Task: estimate the LAK on r2SCAN geometries result for an In atom (neighbours O at 2.15, 2.18, 2.19, 2.28, 2.29 and 2.34 Å; nearest metal Ga at 3.28 Å; 4.48 Å from the defect) at an O vacancy holding two H (charge +1; as one H on metal and a hydroxyl; the missing O was bonded to 1 In and 2 Ga; nearest metals Ga at 2.0 Å, Ga at 2.2 Å, In at 2.3 Å, Zn at 2.9 Å and Zn at 3.0 Å) in amorphous InGaZnO4 (remark: a learned potential made the glass; it may ionize in a larger cell; this form is never the stable one in HSE06).
Answer: s-projected atomic spin population (PAW sphere) 0.005 electrons, p-orbital spin population in the atom's PAW sphere 0.000 electrons and atomic d spin population ρd within the PAW radius 0.000 electrons

Task: estimate the HSE06 on r2SCAN geometries result for an O atom (neighbours Ga at 1.79 Å (which has 3 O), Ga at 1.99 Å (5 O), In at 2.14 Å (5 O); 2.1 Å from the defect) at an O vacancy (charge +1; the missing O was bonded to 2 Ga and 1 Zn; nearest metals Zn at 2.0 Å, Ga at 2.3 Å, Ga at 2.4 Å, Ga at 3.0 Å and In at 3.4 Å) in amorphous In-Ga-Zn oxide (In:Ga:Zn = 1:3:2) (remark: a learned potential made the glass; this form is never the stable one in HSE06).
Answer: s-projected atomic spin population (PAW sphere) 0.008 electrons and p-orbital spin population in the atom's PAW sphere 0.063 electrons

Q: What does HSE06 on r2SCAN geometries give for an In atom (neighbours O at 2.06, 2.11, 2.14, 2.16 and 2.22 Å; nearest metal In at 2.95 Å; 2.22 Å from the defect) at an O vacancy (charge +1; the missing O was bonded to 2 In and 2 Ga; nearest metals Ga at 1.8 Å, In at 2.1 Å, In at 2.2 Å, Ga at 2.5 Å and Ga at 3.8 Å) in a-InGaO (In:Ga = 1:2) (remark: a learned potential made the glass; this form is never the stable one in HSE06)?
A: The s-projected atomic spin population (PAW sphere) is 0.004 electrons, the p-orbital spin population in the atom's PAW sphere is 0.005 electrons and the atomic d spin population ρd within the PAW radius is 0.005 electrons.

Q: What does LAK on r2SCAN geometries give for a Zn atom (neighbours O at 1.93, 1.98, 2.01 and 2.11 Å; H at 1.67 Å; nearest metal In at 2.95 Å; 1.67 Å from the defect) at interstitial H (charge 0; as H on metal; nearest metals Zn at 1.7 Å, Zn at 1.7 Å, Zn at 2.4 Å, Zn at 2.5 Å and Zn at 2.9 Å) in a-InZnO (In:Zn = 1:5) (remark: a learned potential made the glass; the structure isn't a minimum in HSE06; this form is never the stable one in HSE06)?
A: The s-projected atomic spin population (PAW sphere) is -0.010 electrons, the p-orbital spin population in the atom's PAW sphere is 0.000 electrons and the atomic d spin population ρd within the PAW radius is 0.086 electrons.

Q: What does r2SCAN meta-GGA give for an In atom (neighbours O at 2.11, 2.18, 2.23, 2.23, 2.27 and 2.27 Å; nearest metal In at 3.15 Å; 4.1 Å from the defect) at an O vacancy (charge +1; the missing O was bonded to 2 In, 1 Ga and 1 Zn; nearest metals Ga at 1.8 Å, In at 2.3 Å, In at 2.4 Å, Zn at 2.5 Å and Ga at 3.2 Å) in a-InGaZnO (In:Ga:Zn = 2:1:3) (remark: a learned potential made the glass; it may ionize in a larger cell; this form is never the stable one in HSE06)?
A: The s-projected atomic spin population (PAW sphere) is 0.006 electrons, the p-orbital spin population in the atom's PAW sphere is 0.000 electrons and the atomic d spin population ρd within the PAW radius is 0.000 electrons.

Task: estimate the LAK on r2SCAN geometries result for an O atom (neighbours Ga at 1.83 Å (which has 3 O), Ga at 1.87 Å (4 O), Zn at 2.02 Å (4 O); 3.07 Å from the defect) at an O vacancy (charge +1; the missing O was bonded to 3 Ga; nearest metals Ga at 1.7 Å, Ga at 1.9 Å, Ga at 2.6 Å, Ga at 3.4 Å and Zn at 3.4 Å) in a-InGaZnO (In:Ga:Zn = 1:2:1) (remark: a learned potential made the glass; this form is never the stable one in HSE06).
Answer: s-projected atomic spin population (PAW sphere) 0.004 electrons and p-orbital spin population in the atom's PAW sphere 0.075 electrons

Q: What does HSE06 on r2SCAN geometries give for an O atom (neighbours Ga at 1.86 Å (which has 4 O), Ga at 1.89 Å (5 O), Ga at 1.89 Å (4 O); H at 2.23 Å; 2.23 Å from the defect) at interstitial H (charge 0; as H on metal; nearest metals Ga at 2.1 Å, Ga at 2.1 Å, Ga at 2.6 Å, Ga at 3.0 Å and Ga at 3.1 Å) in a-InGaO (In:Ga = 1:5) (remark: a learned potential made the glass; this form is never the stable one in HSE06)?
A: The s-projected atomic spin population (PAW sphere) is 0.004 electrons and the p-orbital spin population in the atom's PAW sphere is 0.061 electrons.

Q: What does r2SCAN meta-GGA give for an In atom (neighbours O at 2.13, 2.13, 2.20, 2.21, 2.21 and 2.38 Å; nearest metal Zn at 2.94 Å; 4.74 Å from the defect) at an O vacancy (charge +1; the missing O was bonded to 1 Ga and 2 Zn; nearest metals Ga at 1.8 Å, Zn at 2.0 Å, Zn at 2.4 Å, Zn at 3.5 Å and Zn at 3.7 Å) in amorphous In-Ga-Zn oxide (In:Ga:Zn = 1:1:2) (remark: a learned potential made the glass; this form is never the stable one in HSE06)?
A: The s-projected atomic spin population (PAW sphere) is 0.003 electrons, the p-orbital spin population in the atom's PAW sphere is 0.003 electrons and the atomic d spin population ρd within the PAW radius is 0.001 electrons.